the gas-phase dissociation TaMeCl4⁺ → TaCl4 + CH3⁺ | ωB97M-V//ωB97X-D3(BJ) (remark: not checked against measurements) | ΔE$_{diss}$(0 K) 2.89 eV
vanadium silicide (VSi$_{2}$) (P6$_{2}$22), off-center substitutional P at the V site | RPBE (remark: not checked against measurements) | E$_{f}$ − E$_{f}$,min for P sites, V-rich limit bounded by zero native defect formation energy 5.28 eV | E$_{f}$ − E$_{f}$,min for P sites, Si-rich limit bounded by zero native defect formation energy 0.42 eV | defect formation energy relative to the lowest-energy P site, with chemical potentials halfway between their extremes 2.85 eV